First-principles data

Formula, Space group, Functional, Remark, Highest Γ-point phonon frequency [1/cm]
Cd1 Cl1 N1 Zn1, #160, MACE-MPA-0 (machine-learned potential), without LO-TO splitting, 500
Al1 Co1 Cu1 Mn1, #99, PBE, not the ground state; without LO-TO splitting, 326
ordered Ga0.2Al0.8P0.6As0.4, #44, PET-MAD-S 1.6 (machine-learned potential), without LO-TO splitting, 441
N5 Sc4 Y1, #87, PBEsol, without LO-TO splitting, 568
Ba1 O4 Sr1 Ti1, #107, PBEsol, without LO-TO splitting, 547
ordered PdGe0.5Si0.5, #31, MACE-MPA-0 (machine-learned potential), without LO-TO splitting, 308
ordered ZnS0.2Se0.8, #119, PET-MAD-S 1.6 (machine-learned potential), without LO-TO splitting, 296
Co1 Cu1 Ti2, #11, EAM (force field), without LO-TO splitting, 281